Simulation summary

| crystal | space group | system | functional | remark | result |
|---|---|---|---|---|---|
| anatase TiO2 with 1 Ca for Ti and 2 Ta for Ti in 8 formula units | - | lowest arrangement found, stress-free, space group P1, the ideal anatase cell's axes a ≤ b, single domain at 0 K and fixed strain | PBEsol | the same calculation in r2SCAN+rVV10 missed its lab check; the cell is polar, so this may be a frozen ferroelectric's response | isotropic average of the static dielectric tensor 39.2; static dielectric tensor component εaa 39.8; total (electronic + ionic) dielectric constant along b 54.3; static dielectric tensor component εcc 23.3 |
| the gas-phase reaction Al(NH2)3 → Al(NH2)2 + NH2 | - | - | ωB97M(2)//PBE0-D3(BJ) | not checked against measurements; a structure keeps a stray imaginary mode | BDE_298 449.4 kJ/mol |
| bixbyite diindium trioxide | - | S at the O position (S_O), total magnetic moment 0 μB for q = +2 and 1 μB for q = +1 | HSE06 | one charge is never the lowest (negative U); the host also self-traps holes; from an extrapolated curve; such barriers missed their lab check, and real ones can be far lower | Marcus activation energy for hole capture by the defect in charge state +1 0.00 eV |
| P21/c Hf0.5Zr0.5O2 with 6.25% of the cations replaced by Ti | - | zero pressure, one Hf15Zr15Ti2O64 SQS | LDA | - | one third of the trace of the static dielectric tensor at fixed strain 19.5; lowest eigenvalue of the clamped static dielectric tensor 15.6; middle eigenvalue of the static dielectric tensor at fixed strain 20.4; highest principal static k value at fixed strain 22.6 |
| cyclo[CCCHCHCHCH] adsorbed on Rh(111) | - | - | r2SCAN+rVV10//rev-vdW-DF2 | the same calculation in rev-vdW-DF2 missed its lab check; the slab's lower magnetic state isn't used | E_f (vs. CH4(g), H2(g)) 6.76 eV |
| the gas-phase insertion SiH4 + GeH2 → GeH3SiH3 | - | - | transition-state theory with Eckart tunneling on ωB97M-V//ωB97X-D3(BJ) | this method missed its lab check on rates; overstated, as the saddle lies below the reactants; may be far slower at low pressure | log10 of the ratio of reaction rate to collision rate at 100 °C in the high-pressure limit -2.2; log10 of the ratio of reaction rate to collision rate at 200 °C in the high-pressure limit -2.3; log10 of the ratio of reaction rate to collision rate at 300 °C in the high-pressure limit -2.4; log10 of the ratio of reaction rate to collision rate at 400 °C in the high-pressure limit -2.4 |
| zinc-blende gallium monophosphide | - | Ru interstitial (Ru_i) | r2SCAN with HSE06 band edges | a lower state may be missing; less sure for a partly filled d or f shell | (+2/+1) thermodynamic transition level above the valence band edge 0.53 eV; (+2/+1) thermodynamic transition level below the conduction band edge 1.73 eV; (+1/0) thermodynamic transition level above the valence band edge 0.93 eV; (+1/0) thermodynamic transition level below the conduction band edge 1.33 eV; (0/-2) thermodynamic transition level above the valence band edge 1.83 eV; (0/-2) thermodynamic transition level below the conduction band edge 0.43 eV |
| W(110): cyclo[CH2CH2CH2CH2CH]* → cyclo[CH2CH2CH2CHCH]* + H* | - | - | r2SCAN+rVV10//rev-vdW-DF2 | not checked against measurements | reaction energy with each species adsorbed separately -0.84 eV |
| oxygen-deficient m-ZrO2, S.G. P21/c, 4.69% of the oxygen sublattice vacant without charge compensation | - | unstrained Zr32O61 supercell | LDA | not checked against measurements | ΔE relative to the polar Pca2_1 phase -28.0 meV per formula unit |
| amorphous Si4O5N2 | - | one N2 molecule, at one cell's lowest site, centred 3.17 Å from the nearest atom of the undisturbed glass, closest contact N to O 3.05 Å | r2SCAN on r2SCAN+rVV10 geometries | not checked against measurements; a learned potential made the glass | E_sol (vs. free gas, < 0 if bound) -0.05 eV |
| surface step MoCl5* + Al* → MoCl4* + AlCl* on the (321) face of molybdenum | - | - | harmonic transition-state theory on RPBE//rev-vdW-DF2 | the barrier may be far too high, as the path may not begin at the reactant's lowest pose | base-10 logarithm of the per-site forward rate constant in s⁻¹ at 200 °C and unit coverages 5.9; base-10 logarithm of the per-site forward rate constant in s⁻¹ at 300 °C and unit coverages 7.1; base-10 logarithm of the per-site forward rate constant in s⁻¹ at 400 °C and unit coverages 8.0; log10 of the reverse rate constant in s⁻¹ at 300 °C, per site at unit coverages -0.5 |
| bare NiO(100) | - | etch step CF4(g) → CF3 (on 1 Ni and 1 O) + F (on 1 Ni) (CF4 breaking its C-F bond), 1.38 nm² cell | r2SCAN+rVV10 | not checked against measurements; no Hubbard U | pre-reaction adsorption energy, negative for a bound state -0.34 eV; energy change from the separated reactants to the product -0.33 eV |
| acetic acid adsorbed on Si(100)-(2×1), with one F on each dimer atom | - | coverage 0.85 per nm², reacted: 1 of its O on 1 Si, 1 of its C on 1 Si, inserted into a surface bond, and in the surface 1 Si-Si bond opened | rev-vdW-DF2//r2SCAN+rVV10 | not checked against measurements; other products may be lower | ΔE_ads, reactive, from the gas phase (exothermic < 0) -1.24 eV |
| layered hexagonal (held flat) AlN with Gd on 8.33% of the cation sites | - | stress-free, one quasi-random Al44Gd4N48 cell | r2SCAN | not checked against measurements | total energy difference with respect to the wurtzite phase 243.8 meV per formula unit |
| the aqueous cleavage of the Si-C bond of Si(OH)3-C≡CH (a cluster model of a low-k film, as made or after a plasma) by HF2⁻ | - | 3 further explicit waters, etchant at 1 mol/L, associative path | ωB97M-V/SMD//B3LYP-D4 | this method missed its lab check | ΔG(separated reactants → reactant complex) at 25 °C 4.4 kJ/mol; relative Gibbs energy of TS1 (Si-F formation, 25 °C, separated reactants taken as zero) 46.6 kJ/mol; Gibbs free energy at 25 °C of adduct intermediate Int1 referenced to the infinitely separated reactants 23.6 kJ/mol; Gibbs energy of the second transition state relative to the separated reactants (Si-C breaks, 25 °C) 54.1 kJ/mol; Gibbs free energy of the second intermediate (bond cleaved, new group on the central atom) relative to the separated reactants at 25 °C 29.4 kJ/mol; relative free energy of TS3 (2 H transfers, 25 °C, isolated reactants = 0) 38.8 kJ/mol |
| L10 NiZn | - | orientation-averaged, single crystal, diffuse surface scattering (p = 0) | PBEsol + a Boltzmann size-effect model | not checked against measurements; its bulk resistivity comes from a calculation that missed its lab check | 295 K resistivity of a 5 nm-thick film 13.9 uOhm cm; 295 K resistivity of a 10 nm-thick film 9.22 uOhm cm; 295 K resistivity of a 20 nm-thick film 6.65 uOhm cm; 295 K resistivity of a 50 nm-thick film 4.98 uOhm cm |
| an isolated pair of neutral Mn and Se atoms | - | lowest electronic state found, relative to the separate atoms | scalar-relativistic r2SCAN | not checked against measurements | pair potential V(r) at r = 0.6 Å 768.8 eV; pair potential V(r) at r = 0.7 Å 461.4 eV; pair potential V(r) at r = 0.8 Å 281.7 eV; pair potential V(r) at r = 0.9 Å 172.3 eV; pair potential V(r) at r = 1 Å 106.6 eV; pair potential V(r) at r = 1.1 Å 66.78 eV |
| gas-phase reaction W(OMe)6 + H2O → W(OH)(OMe)5 + MeOH | - | - | ωB97M(2)//PBE0-D3(BJ) | not checked against measurements; the barrier from the reactants' complex may be much higher | ΔH‡ (298 K), one step, relative to separated reactants 55.0 kJ/mol |
| trimolybdenum silicide | #223 | substitutional Mo on the Si sublattice paired with a single Si vacancy | RPBE | the same calculation in r2SCAN missed its lab check on diffusion in compounds | effective E_f of the defect in stoichiometric material at 300 °C 4.53 eV |
| gas-phase ion-pair formation e⁻ + RhMe(CO) → Rh(CO)⁺ + CH3⁻ + e⁻ | - | - | ωB97M-V//ωB97X-D3(BJ) | not checked against measurements; unsure, as CCSD(T) disagrees | thermochemical threshold at 0 K 9.75 eV |
| hydrogen transfer from adsorbed SiH2OH to the Si-terminated (10-11) surface of hexagonal MoSi2 to form adsorbed SiHOH | - | - | rev-vdW-DF2 | not checked against measurements; the surface itself rearranges | reaction energy with each species adsorbed separately -0.40 eV |
| EI fragmentation LuO + e⁻ → O⁺ + Lu + 2e⁻ in the gas phase | - | - | r2SCAN-D4//ωB97X-D3(BJ) | not checked against measurements; includes a large, rough spin-orbit shift; an atom's spin-orbit lowering may be too small | thermochemical threshold at 0 K 20.80 eV |
| entrance-channel complex of the gas-phase Si(OCH3)3(CH2CH2CH3) + c-(OSiH2OSiH2OSiH2OSiH2) → Si(OCH3)2(CH2CH2CH3)(OSiH2OSiH2OSiH2OSiH2OCH3) reaction | - | singlet; second reactant: a molecular model of a siloxane ring of four Si; surface modeled: silica | ωB97X-D3(BJ) | - | internuclear distance R(Si–O) for the longer bond formed on going from reactants to products 3.58 Å; Si-O Mayer index, longer of the reaction's new bonds 0.00 |
| Ru at the Mo/SiO2 coincidence phase boundary, (110) plane of Mo against the O-terminated (0001) plane of α-quartz SiO2 | - | 1 solute per 1.19 nm², 17:6 surface unit cell match, twist angle 4.7°, SiO2 strain -0.9% and -4.3% | PBEsol | the same calculation in r2SCAN missed its lab check; an idealized interface, with no sites tried inside the SiO2; the partner has distorted; the conductor would break within itself first; the fracture surfaces are metastable; the bare oxygen-rich face may have a lower form | Rice-Wang embrittlement energy per solute atom, signed negative for embrittlers and positive for cohesion enhancers, solute ending up on the Mo fracture surface -1.22 eV |